Calculated properties

Zn4SeS3 [P-43m, no. 215], point defect B_i, ordered alloy, chemical potentials referenced to the elemental phases
functional: HSE
remark: a lower state may be missing; not checked against measurements
formation energy ΔE_f with the Fermi level at the center of the bandgap: 4.02 eV
energetically most favorable charge state, Fermi level halfway between VBM and CBM: 1 e
defect formation energy at the valence band maximum (q = +3): 0.10 eV
defect formation energy at the valence band maximum (q = +1): 2.50 eV
defect formation energy at the valence band maximum (q = 0): 4.41 eV
defect formation energy at the valence band maximum (q = -1): 7.01 eV

adsorbate-free Pd (111) facet, Ru atom (bonded to 4 O) of intact adsorbed RuO4, θ = 0.95 nm⁻²
functional: r2SCAN ΔSCF on r2SCAN+rVV10 geometries
remark: not checked against measurements; less sure for a transition metal in a compound
XPS chemical shift of Ru 3d5/2 vs. Ru bonded to 4 O in RuO4(g) (adsorbate-free surface work function added): -7.37 eV
ruthenium 3d5/2 chemical shift (initial-state part, relative to ruthenium bonded to 4 O in RuO4 vapour, after adding the work function of the surface without adsorbates): -2.88 eV
final-state (FS) term of the Ru 3d5/2 CLS (ref. Ru bound to 4 O in RuO4 gas, adsorbate-free surface WF added): -4.49 eV

defect complex of an oxygen vacancy and an added nitrogen atom near the a-HfO2/a-InGa3Zn2O8 heterointerface, distance from interface 1 into the amorphous HfO2: 0.2 Å
functional: TASK
remark: one site in one model; includes a wider rearrangement of the stack; the same calculation in HSE06 missed its lab check
(+5/+4) charge transition level above the a-InGa3Zn2O8 VBM: 1.33 eV

dissociation of adsorbed H2 into 2 adsorbed H atoms on Ir(211) at an EtCp coverage of 2.2 nm⁻², in-plane cell area 1.82 nm²
functional: harmonic transition-state theory on RPBE//rev-vdW-DF2
remark: any barrier to entering the layer is left out; the saddle is mainly another motion than the bond's breaking
log₁₀ of the reaction probability per gas-surface collision at 300 °C, without blocking by the layer: -3.7

GaAs [F-43m], Sb on As's site at the As core of the perfect 60° dislocation, Burgers vector 1/2⟨110⟩, line along ⟨110⟩, glide plane (111), core structure: glide set, with a 5/7 ring and a single period, one defect per 16.0 Å of line
functional: HSE06 on r2SCAN geometries
remark: not checked against measurements
most stable charge state at the dislocation core with the Fermi level at mid-gap: 0.00 e
equilibrium charge state q in the bulk for E_F = E_VBM + E_g/2: 0.00 e
core-site defect level (+2/0) above bulk E_v: 0.42 eV

HfZrO4 [Pc, no. 7], Al_Zr–C_O pair, polar orthorhombic phase, Hf and Zr in alternate (001) planes, charge +3, at a 3-fold site of O, C1 symmetry, local vibrational mode: the 3rd highest of 3
functional: HSE06 at r2SCAN's lattice
remark: its lab check passed, but had no case like this; may lie within the host's longitudinal optical band
wave number within the harmonic approximation: 823 cm^-1

rutile GeO2, point defect Ru_Ge, charge +1, spin 3/2, about D2h symmetry, nucleus: Ge with 6 O at 1.85 to 1.91 Å, 2.93 Å from the atom with the most spin, mean of 2 alike
functional: DD-PBE0 on HSE06 geometries
⁷³Ge quadrupolar coupling constant: 13.7 MHz
integrated spin magnetization in the atom's Voronoi volume: 0.011 electrons

Te on S's site beside a vacancy of S across the layer in free-standing monolayer 2H-MoS2
functional: rev-vdW-DF2
remark: such values missed their lab check
E(0/+) - E_VBM: -0.29 eV
donor ionization energy (0/+): 2.02 eV
(+1/0) charge transition level relative to the vacuum level: -6.45 eV
acceptor ionization energy (-/0): 1.60 eV
E_CBM - E(-/0): 0.12 eV
(0/-1) charge transition level relative to the vacuum level: -4.56 eV

La2O3(0001) (hexagonal, hydroxylated, 10.0 OH/nm²), C atom (bonded to 2 O and C, and to O of the surface) of intact adsorbed acetic acid, θ = 0.83 nm⁻²
functional: HSE06 ΔSCF on r2SCAN+rVV10 geometries
remark: its lab check passed, but had no case like this; one of several forms of this termination; the surface is metastable, as it has a lower form; at best metastable, as a reacted form is lower; a bond of the surface opens; a little less sure, as it converged slowly
binding energy E_b of the carbon 1s level with respect to the vacuum level of the surface without adsorbates (calibrated to one measured line): 292.78 eV

α-Al2O3, Ca_Al–Cl_O pair, charge +1, spin 1/2, about C1 symmetry, nucleus: O with 4 Al at 1.87 to 2.22 Å and 1 O at 2.09 Å, with the most spin
functional: PBEsol on HSE06 geometries
¹⁷O isotropic hyperfine coupling constant: -39.7 MHz
¹⁷O anisotropic HFCC A_aniso (A∥ = A_iso + 2A_aniso): -68.8 MHz
eQV_zz/h at the ¹⁷O nucleus: -6.44 MHz
integrated spin magnetization in the atom's Voronoi volume: 0.427 electrons

α-cristobalite SiO2(101) with 4.9 Q³ silanols/nm², Mo atom (in a molecule with no bond to the surface; bonded to 4 N) of intact adsorbed Mo(NtBu)2(NMe2)2, θ = 0.61 nm⁻²
functional: r2SCAN on r2SCAN+rVV10 geometries
Mo Bader charge (ground state): 2.20 e
Bader charge of Mo with the core hole (hole charge included): 1.84 e
Bader electrons gained by the adsorbate upon core-hole creation (overestimates the charge transfer): 0.08

fluorinated wurtzite ZnO(10-10) with 11.9 F per nm², O atom (in C5H7O2; bonded to C, and to 2 Zn of the surface) of reacted acetylacetone (enol) (split into C5H7O2 (on Zn) and H (on O)), θ = 0.75 nm⁻²
functional: r2SCAN ΔSCF on r2SCAN+rVV10 geometries
remark: not checked against measurements; the surface is metastable, as it has a lower form; other products may be lower
O 1s binding energy shift relative to O bonded to C in gas-phase acetylacetone: 0.89 eV
initial-state part of the O 1s shift (relative to O bonded to C in gaseous Hacac): 2.28 eV
ΔE_FS, final-state contribution to the O 1s BE shift relative to O bonded to C in gaseous acacH: -1.39 eV

amorphous In-Ga-Zn-O (In:Ga:Zn = 5:1:6), In atom (neighbours O at 2.11, 2.16, 2.17 and 2.21 Å; H at 1.77 Å; nearest metal Zn at 2.98 Å; 1.77 Å from the defect) at an O vacancy holding two H (charge 0; as two H on metals; the missing O was bonded to 1 In and 2 Zn; nearest metals Zn at 1.9 Å, In at 2.1 Å, Zn at 2.1 Å, Zn at 2.8 Å and Zn at 3.0 Å)
functional: LAK on r2SCAN geometries
remark: such values missed their lab check, which had only other elements; a learned potential made the glass; includes a lasting rearrangement of the glass
quadrupole coupling constant C_Q of ¹¹⁵In: 334 MHz
quadrupole asymmetry parameter η: 0.56

vapor-phase conversion of Rh(acac)(CO) into RhH(GeH3)(acac)(CO) by oxidative addition of GeH4, acac: acetylacetonate
functional: r2SCAN-D4//ωB97X-D3(BJ)
remark: the same calculation in ωB97M-V missed its lab check on transition metals' reaction enthalpies
enthalpy change of the reaction at 298 K: -175.1 kJ mol⁻¹

anatase TiO2 supercell of 16 formula units with 1 In and 1 V substituting for Ti, most stable ordering identified (P1), optimized at zero stress, undistorted anatase axes labeled so that a ≤ b, single-domain state at 0 K and fixed strain
functional: DFT-LDA
remark: the same calculation in r2SCAN+rVV10 missed its lab check; the cell is polar, so this may be a frozen ferroelectric's response
min. principal dielectric constant (static): 27.4
second-largest eigenvalue of the total (electronic + ionic) dielectric tensor: 45.6
maximum principal static relative permittivity: 70.9

CH3CH2OH(ads) → CH2CH2OH(ads) + H(ads) on acetylacetonate-covered Mo(110) (2.3 ligands/nm²), 1.75 nm² cell, acac: acetylacetonate
functional: RPBE//rev-vdW-DF2
remark: the layer has a lower arrangement that the search missed; the clean surface's cell may differ in width
coverage-induced shift of the transition-state energy from its clean-surface value, both relative to the gas phase: 0.60 eV

the reaction Me-amd* → CH3NC(CH3)NCH2* + H* on Ru(10-15) precovered with 3.0 O per nm², 1.35 nm² cell, Me-amd: N,N'-dimethylacetamidinate
functional: harmonic transition-state theory on RPBE//rev-vdW-DF2
log10 of the forward rate constant in s⁻¹ at 200 °C: 7.3
log10 of the forward rate constant in s⁻¹ at 300 °C: 8.1
log10 of the forward rate constant in s⁻¹ at 400 °C: 8.7
log10 of the reverse reaction rate per site in s⁻¹ at unit coverages and 300 °C: 13.1

gaseous ZnMe2(PMe3), name: dimethyl(trimethylphosphine)zinc
functional: G0W0@ωB97X-D3(BJ)//ωB97X-D3(BJ)
BE of occupied level 1 (levels counted from the highest, degeneracies grouped): 8.4 eV

chd* → cyclo[CH2CHCHCHCHCH]* + H* on Rh(111) with 3.0 PF3 nm⁻² preadsorbed, 1.01 nm² cell, chd: 1,3-cyclohexadiene
functional: harmonic transition-state theory on r2SCAN+rVV10//rev-vdW-DF2
remark: the same calculation in rev-vdW-DF2 missed its lab check on clean surfaces' barriers; any barrier to entering the layer is left out; the saddle is mainly another motion than the bond's breaking; the slab's lower magnetic state isn't used; may be too fast, as any rise to the separated fragments isn't counted
log₁₀ of the reaction probability per gas-surface collision at 300 °C, without blocking by the layer: 0.0

zinc-blende InP [F-43m, no. 216], point defect Mn_In, charge -1, spin 5/2, about Td symmetry, nucleus: P with 4 In at 2.55 to 2.57 Å, 4.89 Å from the atom with the most spin, mean of 12 alike
functional: PBEsol on HSE06 geometries
integrated spin magnetization in the atom's Voronoi volume: 0.001 electrons

monoclinic HfO2 [P21/c], Ca on Hf's site next to N on O's site, charge +2, spin 1/2, on the O site with 3 Hf at a mean 2.08 Å, about C1 symmetry
functional: HSE
total net spin on calcium atoms: 0.00 electrons
total net spin on hafnium atoms: 0.03 electrons
total net spin on nitrogen atoms: 0.63 electrons
total net spin on oxygen atoms: 0.34 electrons

defect complex V_O + 2 H near the heterointerface of an amorphous HfO2 film on amorphous Al2O3, distance from interface 1 into the amorphous Al2O3: 0.1 Å
functional: HSE
remark: one site in one model; the defect moves or rebonds away from this site; a lower structure may be missing; the passivant doesn't stay bonded at the defect; its depth differs with its charge; not checked against measurements
binding energy relative to 2 separated H interstitials 5.8 Å deep in amorphous HfO2 (positive for binding), with the Fermi level at the a-HfO2 VBM: -1.49 eV
E_b (positive = bound) vs. 2 isolated interstitial H atoms 5.8 Å into a-HfO2, E_F at midgap of a-HfO2: -1.49 eV

pristine In0.5Ga0.5As(110), etch step (*AsH)(*Cl)GaCl2 → the surface without it + GaCl3(g) (GaCl3 leaving; once the site has reacted with 3 HCl), simulation cell of 1.46 nm²
functional: r2SCAN+rVV10
remark: the alloy is an ordered stand-in
ZPVE correction to the reaction energy with the products desorbed and separated: -0.03 eV

single Co adatom on Ta(110) with Si in a quarter of its top layer
functional: r2SCAN+rVV10
remark: this method missed its lab check on metal adatoms; the adatom is metastable, as it's lower once it enters or rearranges the surface; probably depends on the cell's size; the added element's arrangement is assumed
energy of adsorption from the free atom (negative for stable adsorption): -4.889 eV